nickel monoaluminide (Pm-3m, No. 221), Mn_Al–O_Ni pair with O off-center, CsCl type structure, 108-site supercell by r2SCAN (remark: not checked against measurements; may include binding to the vacancy beside O) → E_b of the most stable configuration found (E_b > 0 for attraction) 0.152 eV
pristine TiN (100) facet, surface Ti atom (bonded to 5 N and H, and to C of the adsorbate; 0.1 Å below the adsorbate-free surface's top heavy atom) beside the adsorbed product of the step AlMe2* → AlMe* + Me* (earlier: AlMe3 monomer dissociates at its bond to Me), coverage 0.86 per nm² by r2SCAN+rVV10 (remark: the program warned about the relaxation's electronic state; the product may have lower forms) → smallest bonded Ti–N distance 2.07 Å, Ti-N bond length (max) 2.13 Å, bond distance R(Ti–H) 2.20 Å, Ti–C bond length to the adsorbate 2.65 Å
cubic zinc sulfide, La_i, in the lowest form on its migration path by PBEsol (remark: not checked against measurements) → relaxation volume in charge state +3 with the Fermi level at the valence band maximum 43.7 Å³, relaxation volume ΔV_rel of the +3 charge state, Fermi energy at the conduction band edge 69.9 Å³
SiF3N(CH3)2(a) → SiF2N(CH3)2(a) + F(a) on Ti5Si3(0001)-Si/Ti by optB88-vdW//rev-vdW-DF2 (remark: not checked against measurements; the program warned about an electronic state) → reaction energy with each species adsorbed separately -1.44 eV
bilayer of GaSe-type GaInS2 (S-Ga-In-S from the bottom) on SnSe2 in AbC AccA stacking, sites lettered from the bottom, anions in capitals, strained to a common lattice by r2SCAN+rVV10 (remark: not checked against measurements) → VB maximum at 0.24 of the Γ-to-M segment (upper vacuum level set to zero) -6.518 eV, layer-resolved VBM weight (layer 1, numbered bottom to top) 100 %, layer-resolved VBM weight (layer 2, numbered bottom to top) 0.00 %, conduction band minimum at M relative to the top vacuum level -5.476 eV, CBM weight on layer 1 from the bottom 97 %, CBM weight on layer 2 from the bottom 3 %
a-In-Ga-O (cation ratio In:Ga = 2:1), H atom (neighbours Ga at 1.55 Å (which has 4 O); nearest O at 2.56 and 2.61 Å) at an O vacancy holding one H (charge -1; as H on metal; the missing O was bonded to 1 In and 2 Ga; nearest metals Ga at 1.7 Å, Ga at 1.9 Å, In at 1.9 Å, In at 3.2 Å and In at 3.3 Å) by LAK on r2SCAN geometries (remark: such values missed their lab check, which had only other elements; a learned potential made the glass; it may ionize in a larger cell; metals trap two of the electrons, and in HSE06 such forms are almost never as stable as charge +1) → ²H C_Q 0.078 MHz, electric field gradient asymmetry parameter 0.08
bare Rh(111) substrate, ordered monolayer of the amine C18H39N (R-NH2 → RNH2*, R = octadecyl), 4.6 molecules per nm², 2 per cell by BEEF-vdW on rev-vdW-DF2 geometries (remark: this kind of calculation missed its lab check; such changes were mostly too negative) → change in work function after coating (Δφ) -3.06 eV
GaSb (F-43m) with Te on 6.25% of the Sb sites (1.1×10²¹ cm⁻³), periodic array of neutral dopants, at the undoped r2SCAN+rVV10 lattice, no spin-orbit coupling by r2SCAN (remark: the same calculation in HSE06 missed its lab check) → calculated shift in band-gap energy when the undoped host is given as many electrons, balanced by a uniform positive background charge 0.000 eV
iridium monosilicide (Pnma, No. 62), Re_Si by PBEsol on r2SCAN geometries (remark: not checked against measurements) → dissolution energy of Re with elemental bulk Re and Si as reference states 3.44 eV
hydroxylated monoclinic ZrO2(-111) with 4.5 bridging OH/nm², reaction O-H* + ZrBr4 → O-ZrBr3* + HBr (first ligand exchange), 1.33 nm² cell by transition-state theory on RPBE//r2SCAN+rVV10 (remark: r2SCAN+rVV10 missed its lab check on barriers) → log10(k/s⁻¹) from the adsorbed state at 100 °C 3.2, log10(k/s⁻¹) from the adsorbed state at 200 °C 5.1, log10(k/s⁻¹) from the adsorbed state at 300 °C 6.3, log10(k/s⁻¹) from the adsorbed state at 400 °C 7.1
rutile SnO2 (P42/mnm), Ta on Sn's site next to Zn on Sn's site, in its lowest form at each charge by HSE06 (remark: the supercell may bias an open shell's anisotropy; not checked against measurements) → thermodynamic transition level ε(+1/0) relative to the valence band maximum at a hydrostatic volumetric strain of -1.5% 0.425 eV, thermodynamic transition level ε(+1/0) relative to the valence band maximum at a hydrostatic volumetric strain of +1.5% 0.454 eV, CTL (+1/0) referenced to the valence band edge, -2% in-plane biaxial strain on (001) 0.466 eV, CTL (+1/0) referenced to the valence band edge, +2% in-plane biaxial strain on (001) 0.429 eV, (+1/0) charge transition level above the VBM at -1% strain under uniaxial stress along [100], most favorable defect orientation 0.447 eV, (+1/0) charge transition level above the VBM at +1% strain under uniaxial stress along [100], most favorable defect orientation 0.445 eV
A-lanthanum oxide, Fe_La, charge 0, spin 5/2, about C3v symmetry, nucleus: O with 1 Fe at 1.90 Å and 3 La at 2.51 to 2.59 Å, 1.9 Å from the atom with the most spin, mean of 3 alike by PBEsol on HSE06 geometries → ¹⁷O Fermi contact term -7.30 MHz, ¹⁷O anisotropic HFCC A_aniso (A∥ = A_iso + 2A_aniso) -0.98 MHz, ¹⁷O quadrupole coupling constant -1.62 MHz, N↑ − N↓ in the atom's Voronoi cell 0.238 electrons